Simulation summary

* Sc3Zr3MnAs2 in P31m, neutral Mn-on-As antisite, 27-atom cell: DFT-r2SCAN DOS within ~0.4 eV of EF 0.924 states/eV per atom, degree of spin polarisation around EF 8.65 %, cell spin magnetic moment 5.774 μ_B, largest on-site spin moment 3.517 μ_B
* AlZnPd2Sr in I-4m2: DFT (LDA) (remark: doubtful: it includes the strain energy of another functional's geometry) E_form -0.62 eV per atom
* PdZr3Hf3Sb2 in P31m, neutral Hf-on-Zr antisite defect, 27-atom cell: DFT-PBEsol DOS within ~0.4 eV of EF 0.658 states/eV per atom
* CuPt in I4_1/amd, (001) facet, 3.8 Å film: r2SCAN+SOC work function Φ 5.25 eV